First-principles data

compound  symmetry  method  result
VC10N2H8F3  I222  r2SCAN+SOC  magnetocrystalline anisotropy constant 0.042 MJ/m³; anisotropy energy E_ani 0.060 meV per magnetic atom
MoFe3Sr4O12  Im-3m  r2SCAN+SOC  magnetocrystalline anisotropy constant 0.13 MJ/m³; anisotropy energy E_ani 0.063 meV per magnetic atom
VTi2Sc  P4/mmm  r2SCAN+SOC  magnetocrystalline anisotropy constant -0.063 MJ/m³; anisotropy energy E_ani -0.029 meV per magnetic atom
VMnLiO4  Cmcm  r2SCAN+SOC  magnetocrystalline anisotropy constant 0.0016 MJ/m³; anisotropy energy E_ani 0.0008 meV per magnetic atom
Ir2Rh9Ni  P4/mmm  r2SCAN+SOC  magnetocrystalline anisotropy constant -0.17 MJ/m³; anisotropy energy E_ani -0.17 meV per magnetic atom
Co9Fe2Y  P4/mbm  r2SCAN+SOC  magnetocrystalline anisotropy constant -0.70 MJ/m³; anisotropy energy E_ani -0.059 meV per magnetic atom
VRb2Cl4F  P4/mmm  r2SCAN+SOC  magnetocrystalline anisotropy constant 0.048 MJ/m³; anisotropy energy E_ani 0.065 meV per magnetic atom
Pt8Ni2Cr  C2/m  r2SCAN+SOC  magnetocrystalline anisotropy constant 2.51 MJ/m³; anisotropy energy E_ani 0.83 meV per magnetic atom
Ta2Fe3Sn  P63/mmc  r2SCAN+SOC  magnetocrystalline anisotropy constant 1.40 MJ/m³; anisotropy energy E_ani 0.26 meV per magnetic atom
Ti3MnMg2S8  R-3m  r2SCAN+SOC  magnetocrystalline anisotropy constant 0.017 MJ/m³; anisotropy energy E_ani 0.0072 meV per magnetic atom; magnetocrystalline anisotropy field μ₀H_A 0.14 T; magnetic hardness parameter 0.49; BH_max limit 17 kJ/m³
Pd2Ni5V  Pbam  r2SCAN+SOC  magnetocrystalline anisotropy constant 0.46 MJ/m³; anisotropy energy E_ani 0.045 meV per magnetic atom; magnetocrystalline anisotropy field μ₀H_A 5.0 T; magnetic hardness parameter 3.30; BH_max limit 10 kJ/m³
Pt3Rh4Ni2  C2/m  r2SCAN+SOC  magnetocrystalline anisotropy constant 1.35 MJ/m³; anisotropy energy E_ani 0.17 meV per magnetic atom; magnetocrystalline anisotropy field μ₀H_A 6.3 T; magnetic hardness parameter 2.40; BH_max limit 59 kJ/m³
CrNbSi  P-62m  r2SCAN+SOC  magnetocrystalline anisotropy constant -0.092 MJ/m³; anisotropy energy E_ani -0.025 meV per magnetic atom
ZnVTi4  C2/m  r2SCAN+SOC  magnetocrystalline anisotropy constant 0.0051 MJ/m³; anisotropy energy E_ani 0.0031 meV per magnetic atom
VSnS2  R-3m  r2SCAN+SOC  magnetocrystalline anisotropy constant 0.0030 MJ/m³; anisotropy energy E_ani 0.0015 meV per magnetic atom
Ca2FeO3Cl  P4/nmm  r2SCAN+SOC  magnetocrystalline anisotropy constant -0.23 MJ/m³; anisotropy energy E_ani -0.15 meV per magnetic atom